DFT results

[revPBE] Ta2NbVC2 (P3m1), superlattice with a 1 + 1 repeat: cell volume per atom = 13.5 Å^3/atom
[PBEsol] Ta2CN (P-62m), superlattice with a 1 + 1 repeat: N(E) within ~0.4 eV of E_F = 0.341 states/eV per atom
[GW (G0W0 from PBE)] GaP (gallium monophosphide): computed energy gap = 2.19 eV [observed: band gap 2.25 eV (p-type)]
[PBE+D3(BJ)] PtSe2 (platinum(IV) selenide), 2D slab, bilayer, parallel stacking, Se over Pt: adhesion energy between the two layers = 0.444 J m⁻²
[r²SCAN+rVV10] LiAuB2C2 (P-3m1): computed energy gap = 0.00 eV
[vdW-DF2] LaYRh2As2 (Pmm2), superlattice with a 2 + 2 repeat: N(E) within ~0.4 eV of E_F = 0.596 states/eV per atom
[SCAN] RuRhCo2 (P3m1) (remark: doubtful: it includes the strain energy of another functional's geometry): ΔE_f = 0.10 eV/atom
[r²SCAN+rVV10] BiSbSe3, sheet, two layers, parallel, Se over Sb: computed energy gap = 0.64 eV